First-principles data

tetragonal SiBr4 (silicon tetrabromide) (I-42m), pressurized to 1 GPa | DD-RSH-CAM | theoretical band gap Eg 7.12 eV
Zr2SSe2Te (Pm), +2.4% uniaxial strain along [001] | r2SCAN+D3(BJ) | cell parameter a 6.361 Å | lattice constant b 3.790 Å | lattice parameter c 6.740 Å | ρ 5.111 g/cm³ | mean nearest-neighbor separation 2.669 Å | shortest Se–X distance (X in the first shell) 2.673 Å